DFT results

- InAl5N6 [P3m1]: GLLB-SC electron effective mass 0.44 m₀
- monoclinic benzene (C6H6): rMGGAC calculated band gap Eg 4.92 eV